Simulation summary

YZnSi [P-62m, #189] / PET-OMat-S (machine-learned potential) / bulk modulus K: 81 GPa
TaNbVN3 [P-6m2, #187], P-6m2 chemical order, 14% hetero-pairs / PET-MAD-S 1.6 (machine-learned potential) / bulk modulus K: 289 GPa
Sr2HfNbO6 [P4/mmm] / MACE-MPA-0 (machine-learned potential) / bulk modulus K: 162 GPa
In2AlAs3 [I-4m2, #119], cell parameters taken from In2AlP3 / PET-MAD-S 1.6 (machine-learned potential) / bulk modulus K: 93 GPa
wurtzite BP [P63mc] / r2SCAN+D3(BJ) / bulk modulus K: 173 GPa [experiment: BP (F-43m): bulk modulus = 173 GPa]
NaZrS2 [R3m, #160] / PET-OMat-S (machine-learned potential) / bulk modulus K: 58 GPa
lead scandium tantalate (Pb2ScTaO6) [Amm2, #38] / r2SCAN meta-GGA / bulk modulus K: 117 GPa
half-Heusler TiNiSb / DFT (PBE) / bulk modulus K: 125 GPa
ScIn2AlO6 [R3, #146] / vdW-DF-C09 / bulk modulus K: 177 GPa
Ba2YBiO6 [Fm-3m, #225], cell parameters taken from Ba2YNbO6 / DFT (PBEsol) / bulk modulus K: 164 GPa
HfW2N3 [I4/mmm, #139] / MACE-MPA-0 (machine-learned potential) / bulk modulus K: 333 GPa
Ba3SnNb2O9 [P4/mmm, #123] / MACE-MPA-0 (machine-learned potential) / bulk modulus K: 130 GPa
SnSiS4 [P-4m2] / DFT-LDA / bulk modulus K: 38 GPa
BiSbS3 [R3m, #160] / PBE+D3(BJ) / bulk modulus K: 38 GPa
PbTaAsO6 [P312, #149] / MACE-MPA-0 (machine-learned potential) / bulk modulus K: 91 GPa
FeCo2Pd [P-6m2, #187] / EAM (force field) / bulk modulus K: 160 GPa